compound; space group; system; method; result
4H-SiC; P63mc; Mg on Si's site next to O on C's site, 4H polytype, charge -1, spin 1/2, on the hexagonal site of C and the quasi-cubic site of Si, about Cs symmetry, nucleus: C with 4 Si at 1.88 to 1.90 Å, 3.57 Å from the atom with the most spin; PBEsol on HSE06 geometries; "carbon-13 contact hyperfine coupling 19.2 MHz; anisotropic ¹³C HFC A_aniso (A∥ = A_iso + 2A_aniso) 0.22 MHz; N↑ − N↓ in the atom's Voronoi cell 0.004 electrons"
cubic diamond (carbon); -; Hg_C, charge +1, spin 3/2, about Td symmetry, nucleus: C with 4 C at 1.52 to 1.55 Å, 2.27 Å from the atom with the most spin, mean of 12 alike; HSE06 hybrid DFT; "carbon-13 contact hyperfine coupling 10.5 MHz; anisotropic ¹³C HFC A_aniso (A∥ = A_iso + 2A_aniso) 1.71 MHz; N↑ − N↓ in the atom's Voronoi cell 0.037 electrons; PAW-sphere s spin population of the atom 0.005 electrons; p contribution to the site's PAW-sphere spin magnetisation 0.024 electrons"